Computed values

Calculations on a defect pair of Lu on the Hf site and Sn on the Hf site (Lu_Hf–Sn_Hf) in monoclinic hafnium dioxide (charge 0, spin 1/2, about C1 symmetry, nucleus: O with 3 Hf at 2.04 to 2.13 Å, 2.79 Å from the atom with the most spin) with HSE06 yield an isotropic ¹⁷O HFCC of -3.11 MHz, an axial component of the ¹⁷O hyperfine tensor, (A∥ − A_iso)/2 of -3.66 MHz, a ¹⁷O nuclear quadrupole coupling e²Qq/h of 0.79 MHz, a nuclear quadrupole coupling asymmetry η of 0.72, a N↑ − N↓ in the atom's Voronoi cell of 0.020 electrons and a N_s↑ − N_s↓ in the atom's PAW sphere of 0.001 electrons.
With DD-PBE0 on HSE06 geometries, we obtain for a defect pair of Ga on the Hf site and La on the Hf site (Ga_Hf–La_Hf) in HZO (space group No. 7) (polar orthorhombic phase, Hf and Zr in alternate (001) planes, charge -1, spin 1/2, about C1 symmetry, nucleus: O with 1 O at 2.09 Å, 1 Hf at 2.13 Å and 2 Zr at 2.15 to 2.24 Å, with the most spin) (remark: this charge is never the stable one) an isotropic ¹⁷O HFCC of -77.8 MHz, an axial component of the ¹⁷O hyperfine tensor, (A∥ − A_iso)/2 of -82.2 MHz, a ¹⁷O nuclear quadrupole coupling e²Qq/h of -8.21 MHz and a N↑ − N↓ in the atom's Voronoi cell of 0.511 electrons.